low-density a-InGaZnO4 (ρ = 5.24 g/cm³), In atom (bonded to 5 O at 2.06 to 2.27 Å) (the higher in coupling of 2 such), defect-free, quenched sample 5 by HSE06 on r2SCAN geometries (remark: such values missed their lab check, which had only other elements; a learned potential made the glass) → quadrupole coupling C_Q of ¹¹⁵In 309 MHz